Computed values

Within r2SCAN+rVV10, the reaction Se-Se + H2O → Se-OH + H-Se of one molecule with one Se-Se bond in amorphous phase of As2Se3 (at one 2.31 Å bond picked as typical, with the attacked Se bonded to 1 Se and 1 As, and the leaving Se to 1 Se and 1 As at an angle of 103° to the bond, with the molecule beside it, before it reacts) (remark: a learned potential made the glass) is found to have a distance d between the Se at the site of attack and the leaving Se of 2.32 Å, a separation between the Se under attack and the incoming molecule's O of 3.30 Å, a distance between the O of the molecule and the transferred H of 0.98 Å and an interatomic distance between the departing Se and the migrating H of 3.34 Å.
Within r2SCAN+rVV10, the reaction Se-Se + H2 → Se-H + H-Se of one molecule with one Se-Se bond in amorphous phase of GeSe2 (at one 2.34 Å bond picked as typical, with the attacked Se bonded to 1 Se and 1 Ge, and the leaving Se to 1 Se and 1 Ge at an angle of 102° to the bond, in the product) (remark: a learned potential made the glass) is found to have a distance d between the Se at the site of attack and the leaving Se of 3.51 Å, a separation between the Se under attack and the incoming molecule's attacking H of 1.48 Å, a H···H distance (attacking atom of the molecule to transferred atom) of 4.16 Å and an interatomic distance between the departing Se and the migrating H of 1.47 Å.